First-principles data

| formula | symmetry | case | functional | remark | energy of formation [eV/atom] | experiment |
|---|---|---|---|---|---|---|
| rhombohedral ordered Ba$_{2}$Si$_{0.5}$Ge$_{0.5}$ | R$\bar{3}$m | - | SevenNet-l3i5 (machine-learned potential) | - | -0.4 | - |
| orthorhombic PtCr$_{3}$Zr$_{8}$ | C222 | - | optPBE-vdW | doubtful: it includes the strain energy of another functional's geometry | -0.1 | - |
| triclinic Cd$_{4}$Rb$_{4}$O$_{2}$SeS$_{3}$ | P1 | - | HSE06 | - | -1.1 | - |
| monoclinic ordered Pb$_{2}$SnSTe$_{0.5}$Se$_{1.5}$ | Cm | - | SevenNet-l3i5 (machine-learned potential) | - | -0.5 | - |
| rhombohedral YI$_{3}$ | R$\bar{3}$ | - | rev-vdW-DF2 | - | -1.8 | formation enthalpy -599.5 kJ/mol (BiI3 type) |
| monoclinic GaPtPd$_{5}$La$_{2}$ | Cm | - | MACE-MPA-0 (machine-learned potential) | - | -0.9 | - |
| monoclinic BiSbGa$_{2}$O$_{6}$ | Cm | - | MACE-MPA-0 (machine-learned potential) | - | -1.7 | - |
| hexagonal Ti$_{6}$BSb$_{2}$ | P$\bar{6}$2m | - | TM | doubtful: it includes the strain energy of another functional's geometry | -0.6 | - |
| rhombohedral SiSbSe$_{3}$ | R$\bar{3}$ | - | r²SCAN+D3(BJ) | - | -0.4 | - |
| KAuCdS2 | P2/c | - | r2SCAN | - | -0.9 | - |
| tetragonal ZnRu$_{2}$W | P4/mmm | - | HSE06 | doubtful: it includes the strain energy of another functional's geometry | -0.2 | - |
| monoclinic AuPd$_{2}$Co$_{3}$Y$_{6}$C$_{3}$ | C2/m | - | PBEsol | - | -0.6 | - |
| ordered NbPtSe$_{1.5}$S$_{0.5}$Te$_{2}$ | - | two-dimensional structure | PBEsol | - | -0.4 | - |
| Pd20ZnCd3 | I4/mmm | - | MACE-MPA-0 (machine-learned potential) | - | -0.1 | - |
| cubic AgAuYCa | F$\bar{4}$3m | - | HSE06 | doubtful: it includes the strain energy of another functional's geometry | -0.5 | - |
| Sc2Co3Si | P63/mmc | - | PBEsol | - | -0.7 | - |